| compound | method | remark | result |
|---|---|---|---|
| reaction OH* → H* + O* on Sc/Si-terminated ScSi(010) (axes c < a < b) | harmonic transition-state theory on r²SCAN+rVV10//rev-vdW-DF2 | the same calculation in rev-vdW-DF2 missed its lab check on barriers; the program warned about an electronic state | decadic logarithm of the forward rate coefficient in s⁻¹ at 200 °C 0.8; decadic logarithm of the forward rate coefficient in s⁻¹ at 300 °C 3.0; decadic logarithm of the forward rate coefficient in s⁻¹ at 400 °C 4.5; log10 of the reverse reaction rate per site in s⁻¹ at unit coverages and 300 °C 1.4 |
| reaction Ti(CH3CH(CH3)O)3(NH2)* → Ti(CH3CH(CH3)O)3* + NH2* on N/Ti-terminated TiN(100) | harmonic transition-state theory on optB88-vdW//rev-vdW-DF2 | the same calculation in rev-vdW-DF2 missed its lab check on barriers | decadic logarithm of the forward rate coefficient in s⁻¹ at 200 °C -3.5; decadic logarithm of the forward rate coefficient in s⁻¹ at 300 °C -0.4; decadic logarithm of the forward rate coefficient in s⁻¹ at 400 °C 1.7; log10 of the reverse reaction rate per site in s⁻¹ at unit coverages and 300 °C 10.7 |
| reaction Rh(C2H4)2(Cp)* + O* → Rh(cyclo[CCHCHCHCH])(C2H4)2* + OH* on Rh(211) | harmonic transition-state theory on RPBE//rev-vdW-DF2 | - | log10 of the forward rate constant in site⁻¹ s⁻¹ at 200 °C and unit coverages -3.4; log10 of the forward rate constant in site⁻¹ s⁻¹ at 300 °C and unit coverages -0.5; log10 of the forward rate constant in site⁻¹ s⁻¹ at 400 °C and unit coverages 1.5; log10 of the reverse reaction rate per site in s⁻¹ at unit coverages and 300 °C -15.0 |
| the reaction CHNH* → CH* + NH* on Si-terminated tetragonal MoSi2(112) | harmonic transition-state theory on r²SCAN+rVV10//rev-vdW-DF2 | the same calculation in rev-vdW-DF2 missed its lab check on barriers | decadic logarithm of the forward rate coefficient in s⁻¹ at 200 °C 5.6; decadic logarithm of the forward rate coefficient in s⁻¹ at 300 °C 6.9; decadic logarithm of the forward rate coefficient in s⁻¹ at 400 °C 7.8 |